At the a collision-limit estimate on PBE0-D3(BJ) level, the gas-phase reaction GeH3I → GeH3 + I (remark: not checked against measurements) shows a log10 of the upper-bound first-order rate constant (s⁻¹) in the high-pressure limit at 200 °C of -14.0, a log10 of the upper-bound first-order rate constant (s⁻¹) in the high-pressure limit at 300 °C of -8.7 and a log10 of the upper-bound first-order rate constant (s⁻¹) in the high-pressure limit at 400 °C of -5.0.
According to LAK on r2SCAN geometries, an O atom (neighbours Zn at 1.97 Å (which has 5 O), Zn at 2.00 Å (4 O), In at 2.13 Å (5 O), In at 2.16 Å (6 O); 2.56 Å from the defect) at interstitial H (charge -1; as H on metal; nearest metals In at 2.0 Å, In at 2.1 Å, Zn at 2.4 Å, Zn at 2.6 Å and Zn at 2.7 Å) in amorphous In-Zn oxide (In:Zn = 1:3) (remark: such values missed their lab check; a learned potential made the glass; usually not the lowest form at this charge) has an electric quadrupole coupling constant C_Q of the O-17 nucleus of -0.50 MHz and an electric-field-gradient (EFG) asymmetry η of 0.65.
At the binary-encounter-Bethe (BEB) theory on Hartree-Fock orbitals with an ωB97M-V threshold level, gaseous ZrCl4 (name: zirconium tetrachloride) (remark: not checked against measurements; Hartree-Fock's electronic state may differ from DFT's) shows an electron-impact TICS at 100 eV of 14.9 Å², an electron-impact TICS at 200 eV of 11.7 Å², an electron-impact TICS at 500 eV of 6.76 Å² and an electron-impact TICS at 1000 eV of 4.07 Å².
According to r2SCAN on HSE06 geometries, Cu on Si's site in zinc-blende SiGe (space group F-43m) (an ordered alloy, charge 0, spin 1/2, about Cs symmetry, nucleus: Si with 4 Ge at 2.40 to 2.41 Å, 2.4 Å from the atom with the most spin) (remark: not the lowest state that a search found; not HSE06's ground state; probably depends on the cell's size; a mean over unlike nuclei or directions; sensitive to the k-mesh; the isotropic part lacks core polarization) has an isotropic ²⁹Si hyperfine parameter A_iso of -12.7 MHz and an anisotropic HF interaction constant b for ²⁹Si (defined by A∥ = a + 2b) of -3.69 MHz.